First-principles data

Si(100)-(2×1), with one Cl on each dimer atom, reaction Cl* + Ge2H6 → H* + GeH2(GeH3)Cl, 1.18 nm² cell | rev-vdW-DF2//r2SCAN+rVV10 (remark: not checked against measurements) | adsorbed-product state energy with respect to the isolated reactants: 0.14 eV | reaction energy including product desorption, relative to the separated reactants: 0.21 eV | desorption energy E_des of the gas-phase product: 0.07 eV
O–P bond scission in PO* to give O* and P* on Al-terminated γ-TiAl(110) | RPBE//rev-vdW-DF2 (remark: not checked against measurements) | reaction energy with each species adsorbed separately: -1.94 eV